Simulation summary

Ba2Cu3O4Cl2 (space group No. 139) by r²SCAN+rVV10 -> Young's modulus of elasticity 70 GPa
rubidium hafnium fluoride (Rb3HfF7) (space group No. 127) by r²SCAN -> total magnetic moment per atom 0.00 μ_B/atom
lithium molybdenum fluoride (LiMoF4) (space group No. 13) by r²SCAN+U -> mean atomic volume 11.7 Å³/atom
intermetallic Fe3Co2 (space group No. 166), transition: Curie by PBE linear response, mean field -> mean-field T_C from linear-response exchange parameters 2374 K
RbInSe2 (space group I4/mcm) by HSEsol -> computed bandgap energy 2.66 eV
potassium iron sulfide (KFe2S3) (space group No. 63) by r²SCAN -> density 2.97 g cm⁻³, energy relative to competing phases -32 meV atom⁻¹, cohesive energy (E_coh) 4.08 eV per atom [experimental value: density = 3.1 g/cm³ (rasvumite, measured specific gravity)]
lithium zinc tungsten oxide (Li2Zn2W3O12) (space group No. 1) by HSE -> computed bandgap energy 5.16 eV
silver tetrafluoroaurate (space group No. 140) by HSE -> total magnetic moment per atom 0.00 μ_B/atom
rubidium copper iron chloride (Rb2CuFeCl6) (space group No. 12) by r²SCAN+U+rVV10 (remark: the magnetic order is undecided) -> total magnetic moment per atom 0.00 μ_B/atom
BaPb(CO3)2 (space group No. 2) by r²SCAN+rVV10 -> density 5.36 g cm⁻³, cohesive energy (E_coh) 5.77 eV per atom
thallium silver copper telluride (Tl2AgCuTe2) (space group No. 115) by r²SCAN -> mean atomic volume 28.4 Å³/atom
MnMoBr6 (space group R3) by r²SCAN+U+rVV10 -> maximum local magnetic moment 4.31 μ_B, saturation magnetization 0.37 T, energy change from FM to the most stable non-FM ordering 4 meV per magnetic atom
Au4I3Cl (space group Cmm2) by r²SCAN+rVV10 (remark: without LO-TO splitting) -> highest phonon wavenumber at q = 0 (without LO–TO splitting) 297 cm⁻¹
Ni2Os(CN)6 (space group P-31m) by GGA-PBEsol -> formation energy from the elements 0.41 eV per atom
manganese(III) fluoride (space group No. 15) by HSE -> total magnetic moment per atom 0.00 μ_B/atom
CrNbVO6 (space group C2) by r²SCAN+rVV10 -> mean atomic volume 10.2 Å³/atom